Computed values

With r2SCAN, harmonic, we obtain for ZnTi3N2 (#194) a r²SCAN maximum phonon frequency ω_max of 620 cm-1, a r2SCAN frequency of the softest cell-doubling mode (imaginary shown as negative) of 40 cm-1, an upper edge divided by lower edge of the lowest-frequency gap in the r2SCAN phonon spectrum (set to 1 without a gap) of 1.33, a 1D u_rms(Zn) at 0 K (r2SCAN) of 0.0497 Å, a centroid of the Zn-projected phonon DOS calculated with r2SCAN of 122 cm-1 and an average force constant of the Zn atoms from the r2SCAN meta-GGA of 68 N/m.
With r2SCAN, harmonic, we obtain for TiMnH4 (#123) a r²SCAN maximum phonon frequency ω_max of 1448 cm-1, a r2SCAN frequency of the softest cell-doubling mode (imaginary shown as negative) of 130 cm-1, an upper edge divided by lower edge of the lowest-frequency gap in the r2SCAN phonon spectrum (set to 1 without a gap) of 2.48 and a harmonic vibrational heat capacity per unit volume at 298 K calculated with r2SCAN of 2.4 MJ/(m³·K).
With r2SCAN, harmonic, we obtain for Ta3W2B12 (#71) a r²SCAN maximum phonon frequency ω_max of 940 cm-1, a r2SCAN frequency of the softest cell-doubling mode (imaginary shown as negative) of 100 cm-1 and an upper bound of the lowest-frequency phonon gap divided by its lower bound (r²SCAN calculation, 1 without a gap) of 2.05.
With r2SCAN, harmonic, we obtain for wurtzite-stannite Cu2MgSiSe4 a r²SCAN maximum phonon frequency ω_max of 436 cm-1, a minimum phonon frequency at zone-boundary points that double the primitive cell (r2SCAN, imaginary shown as negative) of 42 cm-1 and an upper edge divided by lower edge of the lowest-frequency gap in the r2SCAN phonon spectrum (set to 1 without a gap) of 1.18.
With r2SCAN, harmonic, we obtain for CsNaSnF6 (#60) a r²SCAN maximum phonon frequency ω_max of 595 cm-1, a r2SCAN frequency of the softest cell-doubling mode (imaginary shown as negative) of 18 cm-1, an upper edge divided by lower edge of the lowest-frequency gap in the r2SCAN phonon spectrum (set to 1 without a gap) of 1.24, a 1D u_rms(Sn) at 0 K (r2SCAN) of 0.0387 Å, a centroid of the Sn-projected phonon DOS calculated with r2SCAN of 217 cm-1 and an average force constant of the Sn atoms from the r2SCAN meta-GGA of 584 N/m.
With r2SCAN, harmonic, we obtain for LaNiO3 (#167) a r²SCAN maximum phonon frequency ω_max of 577 cm-1, a r2SCAN frequency of the softest cell-doubling mode (imaginary shown as negative) of 74 cm-1, an upper edge divided by lower edge of the lowest-frequency gap in the r2SCAN phonon spectrum (set to 1 without a gap) of 1 and a harmonic vibrational heat capacity per unit volume at 298 K calculated with r2SCAN of 3.03 MJ/(m³·K).
Calculations on Tb2Co2GeC (#71) with r2SCAN, harmonic yield a r²SCAN maximum phonon frequency ω_max of 946 cm-1, a r2SCAN frequency of the softest cell-doubling mode (imaginary shown as negative) of 24 cm-1, an upper edge divided by lower edge of the lowest-frequency gap in the r2SCAN phonon spectrum (set to 1 without a gap) of 1.03, a 1D u_rms(Ge) at 0 K (r2SCAN) of 0.0431 Å, a centroid of the Ge-projected phonon DOS calculated with r2SCAN of 162 cm-1 and an average force constant of the Ge atoms from the r2SCAN meta-GGA of 143 N/m.
With r2SCAN, harmonic, we obtain for LiO2 (#166) a r²SCAN maximum phonon frequency ω_max of 1283 cm-1, a r2SCAN frequency of the softest cell-doubling mode (imaginary shown as negative) of 89 cm-1, an upper edge divided by lower edge of the lowest-frequency gap in the r2SCAN phonon spectrum (set to 1 without a gap) of 2.22 and a harmonic vibrational heat capacity per unit volume at 298 K calculated with r2SCAN of 3.55 MJ/(m³·K).
With r2SCAN, harmonic, we obtain for Hf3TiO8 (P-1) a r²SCAN maximum phonon frequency ω_max of 816 cm-1, a r2SCAN frequency of the softest cell-doubling mode (imaginary shown as negative) of 46 cm-1, an upper edge divided by lower edge of the lowest-frequency gap in the r2SCAN phonon spectrum (set to 1 without a gap) of 1 and a harmonic vibrational heat capacity per unit volume at 298 K calculated with r2SCAN of 2.78 MJ/(m³·K).
With r2SCAN, harmonic, we obtain for MgNi3Rh3P4 (#187) a r²SCAN maximum phonon frequency ω_max of 430 cm-1, a r2SCAN frequency of the softest cell-doubling mode (imaginary shown as negative) of 58 cm-1, an upper edge divided by lower edge of the lowest-frequency gap in the r2SCAN phonon spectrum (set to 1 without a gap) of 1 and a harmonic vibrational heat capacity per unit volume at 298 K calculated with r2SCAN of 2.9 MJ/(m³·K).
With r2SCAN, harmonic, we obtain for MgSnO2F2 (#47) a r²SCAN maximum phonon frequency ω_max of 794 cm-1, a r2SCAN frequency of the softest cell-doubling mode (imaginary shown as negative) of 16 cm-1, an upper edge divided by lower edge of the lowest-frequency gap in the r2SCAN phonon spectrum (set to 1 without a gap) of 1, a 1D u_rms(Sn) at 0 K (r2SCAN) of 0.0294 Å, a centroid of the Sn-projected phonon DOS calculated with r2SCAN of 219 cm-1 and an average force constant of the Sn atoms from the r2SCAN meta-GGA of 451 N/m.
With r2SCAN, harmonic, we obtain for NiMn5N5 (#12) a r²SCAN maximum phonon frequency ω_max of 580 cm-1, a r2SCAN frequency of the softest cell-doubling mode (imaginary shown as negative) of 99 cm-1, an upper edge divided by lower edge of the lowest-frequency gap in the r2SCAN phonon spectrum (set to 1 without a gap) of 1 and a harmonic vibrational heat capacity per unit volume at 298 K calculated with r2SCAN of 3.48 MJ/(m³·K).
With r2SCAN, harmonic, we obtain for MnFeNi2B4 (#6) a r²SCAN maximum phonon frequency ω_max of 788 cm-1, a r2SCAN frequency of the softest cell-doubling mode (imaginary shown as negative) of 122 cm-1, an upper edge divided by lower edge of the lowest-frequency gap in the r2SCAN phonon spectrum (set to 1 without a gap) of 1.42 and a harmonic vibrational heat capacity per unit volume at 298 K calculated with r2SCAN of 3.73 MJ/(m³·K).
Calculations on Mn10Ge3Si3 (P-62m) with r2SCAN, harmonic yield a r²SCAN maximum phonon frequency ω_max of 403 cm-1, a r2SCAN frequency of the softest cell-doubling mode (imaginary shown as negative) of 66 cm-1, an upper edge divided by lower edge of the lowest-frequency gap in the r2SCAN phonon spectrum (set to 1 without a gap) of 1 and a harmonic vibrational heat capacity per unit volume at 298 K calculated with r2SCAN of 2.81 MJ/(m³·K).